DFT results

formula; symmetry; case; theory; remark; Zr-91 spin-dipolar hyperfine constant A_dip (A∥ = A_iso + 2A_dip) [MHz]
monoclinic ZrO2; P21/c; Cl on O's site next to Mg on Zr's site, charge -2, spin 1/2, on the O site with 3 Zr at a mean 2.09 Å, about C1 symmetry, nucleus: Zr with 7 O at 2.04 to 2.30 Å, 5.63 Å from the atom with the most spin; r2SCAN on HSE06 geometries; "hardly checked against measurements for such a metal; the orbital term is left out, and may be large; the isotropic part lacks core polarization; in a test radical the isotropic part was over 25% off the all-electron value"; 0.43